Calculated properties

ordered Mg0.5Zn0.5KH2F (space group I4/mmm, No. 139) by r²SCAN+D4 → low-frequency dielectric constant 10.3
Ca2Ag2SeTeF2 (space group P4mm) by r2SCAN → low-frequency dielectric constant 17.4
Ge2CN4 (space group Aea2, No. 41), constrained to the Si2CN4 lattice by r2SCAN → low-frequency dielectric constant 7.6
HfGe4SiN8 (space group R3m, No. 160) by PBEsol → low-frequency dielectric constant 22.1